First-principles data

InRhZr6 (#148) by r2SCAN → real permittivity ε′ at 633 nm -6.5, ε″(633 nm) 25
LaCu3Zn2 (P6/mmm) by r2SCAN → real permittivity ε′ at 633 nm -9.6, ε″(633 nm) 9.2